{"formula": "CCCCO(ads) → CCC(ads) + CO(ads) on Mo(110)", "xc": "rev-vdW-DF2", "breaking C–C bond length in the transition state [Å]": 1.79, "magnitude of the imaginary frequency at the transition state in the rigid-slab approximation [1/cm]": 252, "net charge on the adsorbate at the saddle point (Bader partitioning) [e]": -2.19, "ZPE difference between transition state and initial state [eV]": -0.04}
{"formula": "non-crystalline InGaZnO4 formed by cooling at 3 kelvin per picosecond", "case": "O atom (bonded to 2 In and 2 Zn; 2.64 Å from the defect) at an O vacancy holding one H (charge -1; as H on metal; the missing O was bonded to 3 In; nearest metals In at 1.6 Å, In at 2.1 Å, In at 2.2 Å, Ga at 2.9 Å and Ga at 3.5 Å)", "xc": "DFT (r2SCAN)", "remark": "such values missed their lab check; a learned potential made the glass; metals trap two of the electrons, and in HSE06 such forms are almost never as stable as charge +1", "electric quadrupole coupling constant C_Q of the O-17 nucleus [MHz]": 1.52, "electric-field-gradient (EFG) asymmetry η": 0.51}
{"formula": "GaN(0001), with three Cl for every four top Ga atoms", "case": "etch step *GaCl2 + *N + HF(g) + H2O(g) → *GaCl2-F + *N-H + H2O(g) (HF splitting its H-F bond over GaCl2 and N, with H2O as the proton's relay), 1.05 nm² cell", "xc": "rev-vdW-DF2//r2SCAN+rVV10", "remark": "not checked against measurements; other bonds change too; the polar slab has an unscreened field", "joint adsorption energy of both molecules prior to reaction, with negative values for bound states [eV]": -1.25}
{"formula": "bixbyite indium oxide", "sg": "Ia-3, cubic", "case": "N–vacancy defect pair (NO–VIn), in its lowest form at each charge", "xc": "DD-r2SCAN", "remark": "the supercell may bias an open shell's anisotropy; not checked against measurements", "(dE_f/dε_∥)_min over orientations, (001) biaxial strain, tension positive, q = 0 [meV/%]": -80, "biaxial strain coefficient of the defect formation energy ((001) plane, tensile positive), highest value over all orientations, charge state 0 [meV/%]": 21, "lowest slope of formation energy vs. tensile strain among defect orientations, uniaxial stress along [110], charge 0 [meV/%]": -52, "highest slope of formation energy vs. tensile strain among defect orientations, uniaxial stress along [110], charge 0 [meV/%]": 67}
{"formula": "Si-site-doped SiGe (F-43m) with 8.7×10²⁰ Sb atoms per cm³ (3.7% of that sublattice)", "case": "ordered alloy, periodic array of neutral dopants, at the undoped r2SCAN lattice, no spin-orbit coupling", "xc": "TASK on r2SCAN geometries", "remark": "not checked against measurements", "energy of the L valley above the CBM (undoped) [eV]": 0.541, "change with doping in the height of the L valley above the conduction band edge [eV]": -0.003}
{"formula": "amorphous Al2O3 with 7.2 OH per nm²", "case": "reaction O-H* + AlMe3 → O-AlMe2* + CH4 (AlMe3 = trimethylaluminium) at a full inhibitor layer of acetic acid (bound by AcOH + OH* → C2H3O2* + H2O; 5.4 per nm²), 1.11 nm² cell, gas at 10 Pa", "xc": "transition-state theory on r2SCAN+rVV10", "remark": "not checked against measurements; from a constrained structure, not a true saddle; one patch of a glass that a learned potential made; the reference layer relaxed to a lower form; the slab has a lower form; with estimated vibrations", "Arrhenius activation energy at 250 °C, relative to the adsorbed state [eV]": 1.30, "log10(A / s⁻¹) for the reaction from the adsorbed state at 250 °C": 13.1, "lg(k/s⁻¹) for the reaction starting from the adsorbed state, 250 °C": 0.6, "log10 of the rate constant of the reverse reaction in s⁻¹ at 250 °C": 7.8, "base-10 logarithm of the reactive sticking coefficient, 250 °C": -5.8}
{"formula": "reaction AlH3(N(CH3)3)* → AlH3* + N(CH3)3* on Al-terminated θ-CuAl2(001) precovered with 21.9 Cu per nm²", "case": "1.46 nm² cell", "xc": "r2SCAN+rVV10//rev-vdW-DF2", "remark": "the same calculation in rev-vdW-DF2 missed its lab check on clean surfaces' barriers; the surface itself rearranges; the layer rearranges into a lower form than its reference; an adsorbed state may be short-lived; it may split as it lands; the layer has a lower arrangement that the search missed; the barrier may be far too high, as the path may not begin at the reactant's lowest pose; counts from the reactant's rearranged layer; the top may be too high, as its layer is in a higher form than the reactant's; the layer is metastable", "activation energy from the adsorbed reactant [eV]": 0.80}
{"formula": "cobalt aluminide", "sg": "Pm-3m, cubic", "case": "free-standing (110) slab, 0.4 nm thick,, 2 atomic layers, 300 K, current along [001]", "xc": "RPBE on rescaled PBEsol geometries", "remark": "not checked against measurements; functionals differ widely on its moments", "ballistic conductance per unit width [G₀/nm]": 7.81, "Sharvin conductance per unit area [×10¹⁵ S/m²]": 1.49, "bulk-normalized ballistic conductance per area": 3.19, "σ/σ_bulk (same constant τ)": 3.03, "ratio of majority-spin to total ballistic conductance [%]": 44}
{"formula": "amorphous phase of In-Ga-Zn-O with 5:1:6 cation stoichiometry", "case": "O atom (bonded to 1 In and 3 Zn; 3.64 Å from the defect) at an O vacancy (charge +2; the missing O was bonded to 2 In and 1 Ga; nearest metals In at 2.2 Å, Ga at 2.5 Å, Zn at 3.2 Å, Zn at 3.3 Å and In at 3.3 Å)", "xc": "HSE06 on r2SCAN geometries", "remark": "such values missed their lab check; a learned potential made the glass; includes a lasting rearrangement of the glass; the sign means little, as η is near 1", "electric quadrupole coupling constant C_Q of the O-17 nucleus [MHz]": -2.04}
{"formula": "Ru(0001), with a quarter layer of O in hcp hollows (2×2)", "case": "C atom (bonded to O and S, and to 3 Ru of the surface) of intact adsorbed COS, coverage 0.99 per nm²", "xc": "r2SCAN ΔSCF on r2SCAN+rVV10 geometries", "remark": "its lab check passed, but had no case like this; partly dissociated, with a bond stretched by over 18%; at best metastable, as a reacted form is lower", "Fermi-referenced C 1s XPS binding energy calibrated to a single measured peak [eV]": 285.53}
{"formula": "solid Sn(C6H11S)4 (C6H11S has SMILES [S-]C1CCCCC1)", "case": "molecular crystal, space group P42/n, 2 formula units per primitive cell", "xc": "rev-vdW-DF2", "remark": "this method missed its lab check on differences between like compounds; this functional's sublimation energies depend on the pseudopotentials", "electronic sublimation energy (no vibrational corrections) [kJ/mol]": 184.8, "enthalpy of sublimation at 298 K [kJ/mol]": 183.2, "cohesive energy of the crystal relative to unrelaxed molecules [kJ/mol]": 192.7, "negative of the monomer deformation energy in the crystal (−E_def) [kJ/mol]": -7.9}
{"formula": "HZO", "sg": "Pc, monoclinic", "case": "N atom occupying an O lattice site (NO), polar orthorhombic phase, Hf and Zr in alternate (001) planes, charge +1, on the O site with 2 Hf at 2.04 to 2.13 Å and 1 Zr at 2.17 Å, atom: Hf with 6 O at 2.03 to 2.18 Å and 1 N at 2.20 Å, 2.2 Å from the defect", "xc": "DFT (r2SCAN)", "ground-state q_Bader(Hf) [e]": 2.59, "change in Hf Bader charge relative to the perfect crystal [e]": -0.07}
{"formula": "gas-phase reaction BH2N(CH3)2 → BN(CH3)2 + H2", "xc": "CCSD(T)//PBE0-D3(BJ)", "remark": "not checked against measurements", "ΔH_rxn at 298 K [kJ/mol]": 297.6}
{"formula": "the aqueous oxidation of the Si-H bond of Si(GeH3)2(SiH3)-H (a cluster model of SiGe) by HO2⁻", "case": "3 further explicit waters, etchant at 1 mol/L, multistep oxidation", "xc": "B3LYP-D4/C-PCM", "remark": "this method missed its lab check", "Gibbs free energy rise ΔG (25 °C, between the two barrier-defining points of ωB97M-V) [kJ/mol]": 89.3}
{"formula": "amorphous HfO2 on amorphous InGaZn4O7", "case": "O atom (bonded to 3 Hf at 1.94 to 2.21 Å; 3.2 Å from the defect's centre; 1.9 Å into the amorphous HfO2 from the interface) at an O vacancy with 2 N in place of 2 O beside it (charge +2; 0.8 Å into the amorphous InGaZn4O7 from the interface) in a stack", "xc": "hybrid DFT (HSE06)", "remark": "one small model of the interface; includes a wider rearrangement of the stack; atoms move off their sites", "net charge on O from ground-state IAO population analysis [e]": -0.77}
{"formula": "bare RuAl(110)", "case": "C atom (bonded to 2 H and 2 C) of intact adsorbed EtCOOH, coverage 1.00 per nm²", "xc": "RPBE ΔSCF on r2SCAN+rVV10 geometries", "remark": "not checked against measurements", "core-level C 1s binding-energy shift (relative to C bonded to 2 H and 2 C in gaseous EtCOOH, after adding the adsorbate-free surface's work function) [eV]": -1.65}
{"formula": "B2 nickel monoaluminide", "sg": "Pm-3m, cubic", "case": "Sn atom occupying a Ni lattice site (SnNi)", "xc": "DFT (r2SCAN)", "remark": "not checked against measurements", "diagonal component of the isotropic elastic dipole tensor, P_11 = P_22 = P_33 (positive for lattice expansion) [eV]": 16.3}
{"formula": "near-interface Si dangling bond (back bonds: 2 Si, 1 O) in a HfO2/SiO2/Si(001) stack", "case": "0.6 Å into the Si from interface 1, the upper (001) face of Si against SiO2, total charge 0, reaction: Si• + H2S → Si-SH + H", "xc": "LC-ωPBE", "remark": "one path at one site in one model; the released atom ends up bonded, not free; more than one step, with one saddle converged; not checked against measurements", "ΔE_TS vs. DB⁰ + H2S(g) [eV]": 1.35}
{"formula": "NH2 adsorbed on hydroxylated β-Ga2O3(010) with 5.8 terminal OH and 5.8 bridging OH per nm²", "case": "coverage 0.73 per nm², intact", "xc": "ωB97M-V//r2SCAN+rVV10", "remark": "not checked against measurements", "adsorption energy, negative when adsorption is favourable [eV]": -0.83}
{"formula": "5-layer stack of H-MoTe2 in AbA BcB CaC AbA BcB stacking", "case": "sites lettered from the bottom, anions in capitals", "xc": "optB86b-vdW", "remark": "not checked against measurements", "valence band edge referenced to the upper vacuum level [eV]": -5.029, "CB edge position vs. top vacuum level [eV]": -4.254}
{"formula": "wurtzite AlN", "sg": "P63mc", "case": "interstitial N, charge -1, atom: Al with 4 N at 1.75 to 1.90 Å, 1.7 Å from the defect", "xc": "r2SCAN ΔSCF", "remark": "such values missed their lab check, which had only other elements", "Al 2p core-electron binding energy shift (ΔCEBE) relative to the pristine lattice [eV]": -1.14, "initial-state term of ΔE_B(Al 2p) (defective minus perfect crystal) [eV]": -1.09, "final-state term of the Al 2p CLS (referenced to the defect-free bulk) [eV]": -0.05}
{"formula": "reaction Ni(tmeda)Cl2* → Ni(tmeda)Cl* + Cl* on Ni/Si-terminated NiSi(111)", "case": "tmeda: tetramethylethylenediamine", "xc": "RPBE//rev-vdW-DF2", "remark": "may be bound too weakly, as this method favours another spin; it probably has a faster way to split; further bonds break past the saddle", "activation energy from the adsorbed reactant [eV]": 0.06, "energy of the activated complex relative to the reactant in the gas phase [eV]": -0.44}
{"formula": "RhCl(CO)2(ads) → RhCl(CO)(ads) + CO(ads) on Rh(111)", "xc": "harmonic transition-state theory on r2SCAN+rVV10//rev-vdW-DF2", "remark": "the same calculation in rev-vdW-DF2 missed its lab check on barriers; the slab's lower magnetic state isn't used", "base-10 logarithm of the forward reaction rate constant in s⁻¹ at 200 °C": 9.8, "base-10 logarithm of the forward reaction rate constant in s⁻¹ at 300 °C": 10.4, "base-10 logarithm of the forward reaction rate constant in s⁻¹ at 400 °C": 10.8, "log10 of the backward rate constant in site⁻¹ s⁻¹ at 300 °C and unit coverages": 7.2, "log10 of the reactive sticking coefficient at 300 °C": 0.0}
{"formula": "SiH(NMe2)3 adsorbed on bare cubic TaN(100), distorted", "case": "coverage 0.65 per nm², intact", "xc": "r2SCAN+rVV10", "remark": "this method missed its lab check; the thin slab distorts; the surface is metastable, as it has a lower form", "adsorption energy, negative when adsorption is favourable [eV]": -2.48}
{"formula": "model SiOCH surface (methylated a-SiO2, 2.8 Si-CH3 and 1.4 OH per nm²) bearing O-MoOF3* formed from O-H* and MoOF4 with release of HF", "case": "H2 adsorbed, 1.45 nm² cell, gas at 10 Pa", "xc": "transition-state theory on rev-vdW-DF2//r2SCAN+rVV10", "remark": "not checked against measurements; one patch of a glass that a learned potential made; the reference surface relaxed to a lower form; the slab may have a lower form", "log10 θ_eq of the intact molecule at 250 °C, neglecting reactions": -8.5}
{"formula": "a-InZnO (In:Zn = 1:3)", "case": "Zn atom (bonded to 4 O; 3.08 Å from the defect) at an O vacancy holding two H (charge 0; as two H on metals; the missing O was bonded to 2 In and 2 Zn; nearest metals Zn at 1.9 Å, Zn at 2.3 Å, In at 2.4 Å, In at 2.6 Å and Zn at 2.7 Å)", "xc": "DFT (r2SCAN)", "remark": "not checked against measurements; a learned potential made the glass; includes a lasting rearrangement of the glass; with the core hole its sign may differ", "Zn 1s binding energy shift without final-state effects, relative to the Zn average in the defect-free film [eV]": -0.04, "defect-induced initial-state shift in the Zn 1s binding energy of the same atom [eV]": 0.17}
{"formula": "unsupported 5-cation-layer HfO2 (101) slab cleaved from the tetragonal P42/nmc phase", "case": "indexed on a 3.6 × 3.6 × 5.2 Å cell, with 3 NH3 taken up on each face per 45 Å² cell", "xc": "r2SCAN+rVV10", "remark": "not checked against measurements; it may have no barrier to the lower form; only metastable", "cation interlayer distance d_1,2, counted from the surface and averaged over the two sides of the slab [Å]": 2.945, "cation interlayer distance d_2,3, counted from the surface and averaged over the two sides of the slab [Å]": 2.946}
{"formula": "the reaction CNH* → CN* + H* on Si/Ti-terminated C54-TiSi2(131) (axes a < b < c)", "xc": "harmonic transition-state theory on RPBE//rev-vdW-DF2", "base-10 logarithm of the forward reaction rate constant in s⁻¹ at 200 °C": 4.1, "base-10 logarithm of the forward reaction rate constant in s⁻¹ at 300 °C": 5.8, "base-10 logarithm of the forward reaction rate constant in s⁻¹ at 400 °C": 6.9, "log10 of the backward rate constant in site⁻¹ s⁻¹ at 300 °C and unit coverages": 5.3}
{"formula": "amorphous phase of In-Ga-Zn-O with 4:1:1 cation stoichiometry", "case": "O atom (bonded to 4 In at 2.17 to 2.33 Å), defect-free, quenched sample 1", "xc": "HSE06 on r2SCAN geometries", "remark": "such values missed their lab check; a learned potential made the glass", "electric quadrupole coupling constant C_Q of the O-17 nucleus [MHz]": 2.51}
{"formula": "van der Waals stack of 3 WSe2 monolayers arranged as AbA/BcB/CbC", "case": "sites lettered from the bottom, anions in capitals", "xc": "rev-vdW-DF2 with spin-orbit coupling", "remark": "not checked against measurements", "⟨φ⟩_2 − ⟨φ⟩_1 (layer averages of the electrostatic potential at the atoms, numbered from the lowest layer) [mV]": -41.8, "⟨φ⟩_3 − ⟨φ⟩_2 (layer averages of the electrostatic potential at the atoms, numbered from the lowest layer) [mV]": -10.6}
{"formula": "model native oxide of Mo: a-MoO3, 4.1 OH nm⁻²", "case": "reaction O-H* + Ru(dmpd)2 → O-Ru(dmpd)* + Hdmpd (Ru(dmpd)2 = bis(2,4-dimethylpentadienyl)ruthenium), 1.46 nm² cell, gas at 10 Pa", "xc": "transition-state theory on optB88-vdW//r2SCAN+rVV10", "remark": "r2SCAN+rVV10 missed its lab check on sticking probabilities; an upper limit; from a constrained structure, not a true saddle; one patch of a glass that a learned potential made; with estimated vibrations", "base-10 logarithm of the reactive sticking coefficient, 250 °C": -6.8}
{"formula": "iridium", "sg": "Fm-3m, cubic", "case": "Sn solute–vacancy exchange jump into a neighboring Ir site, 2.72 Å jump with fractional vector 0, 0.5, 0.5", "xc": "RPBE + a wind-force scattering model", "remark": "the same calculation in r2SCAN missed its lab check; its sign is often wrong in transition metals", "electron-wind parameter K = ρZ_wind for I ∥ jump vector, counted negative when the wind drives the atom along the electron flow [μΩ cm]": 66}